## NaAg2 in Fd-3m, neutral N interstitial, 24-atom cell
GGA-PBEsol results
max. displacement of host atoms: 0.418 Å

## cupric oxide (CuO) in P4$_{2}$/mmc, neutral O$_{\mathrm{i}}$ center, supercell size: 32 atoms
GGA-PBEsol results
max. displacement of host atoms: 0.688 Å

## MoRuP in P31m, neutral H interstitial, 27-atom cell
GGA-PBE results
max. displacement of host atoms: 0.136 Å

## Ti3NbAl2C2 in P3m1, neutral Nb interstitial, 32-atom cell
GGA-PBE results
max. displacement of host atoms: 3.336 Å

## ordered In$_{0.5}$Ga$_{0.25}$Al$_{0.25}$N in Pm, neutral V$_{\mathrm{N}}$ center (next to 1 Al), supercell size: 32 atoms
GGA-PBE results
max. displacement of host atoms: 0.226 Å

## gallium phosphide (GaP), neutral P$_{\mathrm{i}}$ center, supercell size: 32 atoms
GGA-PBEsol results
max. displacement of host atoms: 0.739 Å

## MgZn3O4 in P3m1, neutral Mg interstitial, under -2% of biaxial strain in the (0001) plane, 32-atom cell
GGA-PBEsol results
max. displacement of host atoms: 1.632 Å

## ordered Sn$_{0.5}$Ge$_{0.25}$Si$_{0.25}$ in P3m1, neutral Li$_{\mathrm{i}}$ center, supercell size: 36 atoms
GGA-PBE results
max. displacement of host atoms: 0.102 Å

## MoAlB MAB phase in Cmcm, neutral V$_{\mathrm{B}}$ center, supercell size: 30 atoms
r²SCAN results
max. displacement of host atoms: 0.096 Å

## LiBeP in P4/nmm, neutral Be$_{\mathrm{i}}$ center, supercell size: 48 atoms
GGA-PBE results
max. displacement of host atoms: 0.376 Å

## trigonal Se in P3121, neutral Se interstitial, 27-atom cell
r2SCAN+D3(BJ) results
max. displacement of host atoms: 0.976 Å

## PbSi$_{4}$Ge$_{5}$ in I$\bar{4}$, neutral O$_{\mathrm{i}}$ center, supercell size: 30 atoms
GGA-PBEsol results
max. displacement of host atoms: 0.472 Å

## CdCl2-type nickel iodide in R$\bar{3}$m, neutral I$_{\mathrm{i}}$ center, supercell size: 24 atoms
rev-vdW-DF2 results
max. displacement of host atoms: 0.387 Å

## zinc-blende Si$_{0.5}$Ge$_{0.5}$, neutral Ge$_{\mathrm{i}}$ center, supercell size: 32 atoms
r²SCAN results
max. displacement of host atoms: 1.411 Å

## GaAlNP in Pmm2, neutral V$_{\mathrm{Al}}$ center, supercell size: 32 atoms
GGA-PBE results
max. displacement of host atoms: 0.643 Å

## ordered Sn$_{0.25}$Si$_{0.75}$O$_{2}$ in C2, neutral Si$_{\mathrm{i}}$ center, supercell size: 24 atoms
GGA-PBEsol results
max. displacement of host atoms: 1.431 Å